pristine anatase TiO2(101), surface Ti atom (bonded to 4 O, and to N of the adsorbate; 0.9 Å below the adsorbate-free surface's top heavy atom) beside the adsorbed product of the step Hf(NMe2)3* → Hf(NMe2)2* + NMe2* (earlier: Hf(NMe2)4 dissociates at its bond to NMe2), 0.86 nm⁻² coverage
functional: r²SCAN on r²SCAN+rVV10 geometries
remark: the product may have lower forms
ground-state q_Bader(Ti): 2.21 e

Ti3AlC(001)–amorphous HfO2–Ti3AlC(001) junction, Ti atom (bonded to 1 H at 1.96 Å, 1 O at 2.04 Å, 1 C at 2.12 Å and 3 Al at 2.73 to 3.21 Å; bonded to the added H; in the electrode's outer plane) at interstitial H (0.9 Å outside the electrode's outer plane) in a stack
functional: DFT (r2SCAN)
remark: one small model of the interface; the stack's own moments are left out
q_Bader(Ti) in the ground state: 1.31 e

clean Cu(100), Ti atom (in C6H18N3Ti; bonded to 3 N, and to 3 Cu of the surface) of the adsorbed product of the step Ti(NMe2)4 → Ti(NMe2)3* + NMe2*, 0.99 nm⁻² coverage
functional: r²SCAN on r²SCAN+rVV10 geometries
remark: the product may have lower forms
ground-state q_Bader(Ti): 1.82 e
Bader charge on Ti in the core-hole state, including the charge of the hole: 1.43 e
screening electrons gained by the adsorbate with the core hole (Bader count, which overstates charge transfer): 1.13

TiN(001)/a-SiO2/TiN(001) stack with 1.7 extra O atoms per nm², Ti atom (bonded to 5 N at 2.11 to 2.16 Å and 1 Si at 2.78 Å; 1.9 Å from the defect's centre; in the electrode's outer plane) at an O vacancy (1.9 Å into the amorphous SiO2 from the electrode's outer plane) in a stack
functional: DFT (r2SCAN)
remark: one small model of the interface
q_Bader(Ti) in the ground state: 1.85 e

substitutional titanium on an tungsten site in a-W50Si20N30, averaged over the different sites
functional: DFT (r2SCAN)
remark: a learned potential made the glass
electrons lost by Ti according to Bader charge analysis: 1.54 e
Bader volume of Ti: 9.2 Å^3
μ(Ti): 0 μ_B
nearest-neighbor distance of Ti: 1.98 Å

bare NiSi(010), in the setting Pnma, whose b is the shortest axis, Ti atom (bonded to 4 O, and to Si of the surface) of intact adsorbed Ti(OiPr)4, coverage 0.44 per nm²
functional: r²SCAN on r²SCAN+rVV10 geometries
remark: the thin slab distorts; the surface is metastable, as it has a lower form; partly dissociated, with a bond stretched by over 18%
ground-state q_Bader(Ti): 1.98 e
Bader charge on Ti in the core-hole state, including the charge of the hole: 1.60 e
screening electrons gained by the adsorbate with the core hole (Bader count, which overstates charge transfer): 1.23

bare, unpassivated (100) TiN, surface Ti atom (bonded to 5 N, and to Cl of the adsorbate; 0.1 Å below the adsorbate-free surface's top heavy atom; one of 5 alike) beside the adsorbed product of the step SiCl3* → SiCl2* + Cl* (earlier: Si2Cl6 dissociates at its bond to SiCl3; SiCl3 = trichlorosilyl), 0.86 nm⁻² coverage
functional: r²SCAN on r²SCAN+rVV10 geometries
remark: the program warned about the relaxation's electronic state; the product may have lower forms
ground-state q_Bader(Ti): 1.85 e
Bader charge on Ti in the core-hole state, including the charge of the hole: 1.48 e
highest minus lowest initial-state Ti 2p3/2 core-level shift (CLS) among like atoms: 0.42 eV

clean Pt(111), Ti atom (in Cl2Ti; bonded to 2 Cl, and to 4 Pt of the surface) of the adsorbed product of the step TiCl3* → TiCl2* + Cl* (earlier: TiCl4 dissociates at its bond to Cl), 0.94 nm⁻² coverage
functional: r²SCAN on r²SCAN+rVV10 geometries
remark: the program warned about the relaxation's electronic state; the product may have lower forms
ground-state q_Bader(Ti): 1.77 e
Bader charge on Ti in the core-hole state, including the charge of the hole: 1.43 e
screening electrons gained by the adsorbate with the core hole (Bader count, which overstates charge transfer): 1.19